Crystal & Space group & Theory & Volume [Å^3/atom] \\
\hline
CuSn$_{2}$As$_{2}$ & R$\bar{3}$m & DFT (r2SCAN) & 22.7 \\
Mn$_{2}$FeCr$_{3}$O$_{8}$ & R$\bar{3}$m & r2SCAN+U & 10.8 \\